First-principles data

SnTi2, (10-10) film, ≈8-Å-thick layer by DFT (PBEsol) -> theoretical electronic band gap 0.00 eV
ordered Mg0.5Hg0.5PbSSe (#10) by HSE06 hybrid DFT -> volume per atom 24.5 A^3/atom
HgZn2Te3 (Imm2), (010) surface, 13.2 Å film by DFT (PBEsol) -> γ_surf 0.32 J/m^2
Mg2HgSe3 (Cc), (010) surface, 6.4 Å film by rev-vdW-DF2 (remark: doubtful: it includes the strain energy of another functional's geometry) -> γ_surf 0.46 J/m^2
IrFe2Zr3 (#123), (1 1 0) surface plane, 9.0 Å thick by r2SCAN meta-GGA -> work function 3.99 eV
Ti5NbC2N4 (P3m1), neutral N vacancy (site 2 of 4), 48-atom cell, from the pure elements by DFT (PBEsol) -> formation energy 2.09 eV
TaHf2Si2 (#127), (1 0 0) surface plane, 16.9 Å thick by DFT (PBEsol) -> γ_surf 2.88 J/m^2
K2TaNbO6 (Cm), neutral K vacancy (site 1 of 2), 30-atom cell by DSH -> theoretical E_gap (HOMO-LUMO) 0.000 eV, largest single-site spin moment (m_max) 0.102 Bohr magnetons